{"compound": "1L-W₀.₇₅Mo₀.₂₅Te₂/1L-phosphorene", "method": "HSE06 with r²SCAN's spin-orbit shift", "calculated energy gap of phosphorene [eV]": 1.55, "calculated energy gap of W0.75Mo0.25Te2 [eV]": 1.22}
{"compound": "Pnnm CrB₄(100) covered by Fm3̄m TaN(100)", "method": "r²SCAN+rVV10", "separation work [J m⁻²]": 4.72, "shortest interatomic distance across the interface [Å]": 2.23, "V_CPD [eV]": -1.46}
{"compound": "1L-phosphorene/1L-HfS₃", "method": "r²SCAN+rVV10", "binding energy per unit area [meV/Å^2]": 17.4, "vdW gap width [Å]": 3.45, "interlayer dipole step [eV]": 0.0957}
{"compound": "F4̄3m BeTe(110) covered by I4̄2d CuInS₂(110)", "method": "r²SCAN+rVV10", "separation work [J m⁻²]": 1.30, "shortest interatomic distance across the interface [Å]": 2.07, "dipole potential step across the interface [eV]": -0.0138}
{"compound": "P4/nmm BiOBr(001) on P4/nmm PbClF(001)", "method": "r²SCAN+rVV10", "separation work [J m⁻²]": 0.435, "shortest interatomic distance across the interface [Å]": 3.36, "dipole potential step across the interface [eV]": -0.145}
{"compound": "amorphous Mg₀.₉Hf₀.₁O₁.₁/GaN", "method": "dielectric-dependent PBE0", "remark": "a learned potential made the glass", "calculated E_g of the dielectric [eV]": 5.85}
{"compound": "amorphous ZrO₂–Mg₃La interface", "method": "r²SCAN with HSE06 band edges", "remark": "a learned potential made the glass; doubtful", "Φ_Bp [eV]": 4.35}
{"compound": "Rh(001)/SrO(001)", "method": "r²SCAN+rVV10 with HSE06 band edges", "Φ_Bn [eV]": 2.46}